Calculated properties

Task: estimate the HSE03 result for RbMoF6 in R-3.
Answer: net spin moment 0.1 μB/atom

Q: What does HISS give for Ni5Tl in Cmmm (remark: doubtful: the cell isn't fully relaxed)?
A: The net spin moment is 0.8 μB/atom.

Task: estimate the DFT (r2SCAN) result for Bi<sub>2</sub>VO<sub>5</sub> in Cmc2<sub>1</sub>.
Answer: net spin moment 0.1 μB/atom

Task: estimate the DFT (LDA) result for MnPSe<sub>4</sub> in P-1.
Answer: net spin moment 0.4 μB/atom